Simulation summary

DFT-LDA run on cobalt diselenide, film with its surfaces parallel to the (001) planes, about 10 Å thick finished: workfunction = 5.29 eV
r²SCAN run on GaRh2CaSi [No. 129], (100)-oriented surface, 4.1 Å film finished: workfunction = 3.90 eV
HSE run on WTaS3Te, Br_{Te} center in a sheet, 1 in 6 (remark: doubtful) finished: workfunction = 5.90 eV
r²SCAN run on LaNb2O6 [C2/m], (110) surface, 3.7 Å film finished: workfunction = 3.30 eV
DFT-LDA run on NiPdK2H6 [No. 164], (11-20)-oriented surface, 11.2 Å film finished: workfunction = 2.74 eV
r²SCAN run on LaCaS2, film with its surfaces parallel to the (110) planes, about 12 Å thick ({100} on the underlying cubic axes), with Pb for the outermost Ca finished: workfunction = 2.05 eV
r²SCAN run on copper chromium disulfide [No. 160], (11-20)-oriented surface, 3.5 Å film finished: workfunction = 5.04 eV
r2SCAN+SOC run on CeAu4Zn2 [I4/mmm], (100) surface, 3.5 Å film finished: workfunction = 4.79 eV